Simulation summary

formula  case  functional  remark  result
hydroxylated monoclinic HfO2(-111) slab carrying 2.3 bridging and 2.3 terminal OH groups per square nanometer  band of the bend of OH bonded to two Hf (the lower in wavenumber of 2 such; 2 modes per cell) at the reacting site before the step O-H* + HfCl4 → O-HfCl3* + HCl, 1.3 nm² surface cell  DFT-PBEsol  not checked against measurements  IR band intensity per simulation cell (electric field along the surface normal) 43 km/mol
the gas-phase ion-pair formation e⁻ + SiOF(OH) → SiOF⁺ + OH⁻ + e⁻  -  r2SCAN-D4//ωB97X-D3(BJ)  not checked against measurements  Eth (thermochemical, 0 K) 13.72 eV
gaseous InCl3(NCMe)  name: (acetonitrile)trichloroindium  ωB97M-V//ωB97X-D3(BJ)  -  In 5s character of the added electron's orbital in the dissociated anion 40 %; Cl 3p character of the added electron's orbital in the dissociated anion 32 %; In 5p character of the added electron's orbital in the dissociated anion 22 %; contribution from outside the free atoms' occupied shells to the added electron's orbital in the fragmented anion 6 %; ⟨r²⟩^(1/2) of the extra electron's orbital in the dissociated anion 2.1 angstrom
InGaZnO4 (amorphous, low density, 4.75 g/cm³)  O atom (neighbours In at 2.09 Å (which has 5 O), In at 2.14 Å (5 O), In at 2.22 Å (5 O), In at 2.32 Å (5 O); 2.66 Å from the defect) at an O vacancy (charge +2; the missing O was bonded to 3 In; nearest metals In at 2.3 Å, In at 2.5 Å, In at 2.7 Å, Ga at 3.2 Å and Ga at 3.6 Å)  DFT (r2SCAN)  not checked against measurements; a learned potential made the glass; without the cell's charged background, about 0.2 eV higher per unit of positive charge; with the core hole its sign may differ  initial-state ΔBE(O 1s) vs. the O mean in the defect-free film 0.87 eV; initial-state O 1s core-level binding energy shift relative to the same atom in the defect-free structure 0.96 eV
m-Hf0.5Zr0.5O2 (011) slab in vacuum (P21/c, 4 cation layers)  interleaved Hf and Zr atomic planes, adsorbate-free  r2SCAN+rVV10  not checked against measurements; the k-mesh can miss a band edge  E_vac − E_VBM averaged over both surfaces 6.42 eV; Eea averaged over the two sides 2.12 eV; calculated band gap (counting any surface states) 4.3 eV
OH-terminated α-cristobalite SiO2(101) bearing 4.9 single Si–OH groups per square nanometer  N atom (in C6H19AlHfN3O2; bonded to 2 C and Hf; one of 3 alike) of the adsorbed product of the step Al-O-H* + Hf(NMe2)4 → Al-O-Hf(NMe2)3* + HNMe2 (earlier: AlMe3 monomer binds at O-H and loses Me as CH4, then H2O replaces the grafted group's Me with OH, releasing CH4 (twice)), coverage 0.61 × 10¹⁴ cm⁻²  HSE06 ΔSCF on r2SCAN+rVV10 geometries  not checked against measurements; the product may have lower forms  N 1s core-level shift with respect to N bound to 2 C and Hf in gas-phase Hf(NMe2)4 0.36 eV
Si-terminated bare CoSi2(111) surface (outermost trilayer Si-Co-Si)  surface Si atom (bonded to 3 Co and 3 Si, and to N of the adsorbate; level with the adsorbate-free surface's top heavy atom) beside intact adsorbed HNEt2, coverage 0.91 × 10¹⁴ cm⁻²  r2SCAN ΔSCF on r2SCAN+rVV10 geometries  its lab check passed, but had no case like this  Si 2p3/2 binding energy (referenced to the Fermi level, calibrated to one measured line) 99.43 eV; Si 2p3/2 core-level shift with respect to the substrate line 0.05 eV; initial-state component of the Si 2p3/2 binding energy shift with respect to the substrate line 0.09 eV; ΔBE_final(Si 2p3/2) vs. substrate peak -0.04 eV
bare cubic TaN(100), distorted  surface Ta atom (bonded to H and 5 N; 0.5 Å below the adsorbate-free surface's top heavy atom) beside reacted SiHMe3 (split into C3H9Si (on N) and H (on Ta)), coverage 0.65 per nm²  r2SCAN ΔSCF on r2SCAN+rVV10 geometries  its lab check passed, but had no case like this; the thin slab distorts; the surface is metastable, as it has a lower form; the slab is probably too thin, so it may be 0.4 eV off; other products may be lower  Ta 4f7/2 core-level shift with respect to the substrate line -0.39 eV; initial-state component of the Ta 4f7/2 binding energy shift with respect to the substrate line -0.54 eV; ΔBE_final(Ta 4f7/2) vs. substrate peak 0.15 eV